When Ca3IrNi6B2 in C2/m is calculated with r²SCAN, the density of states within about 0.4 eV of the Fermi level is 0.511 states/eV per atom. We ran HSE on the (001) surface of Pb2SeTe in I41/amd (9.4 Å film) and found that its ionization potential is 4.67 eV.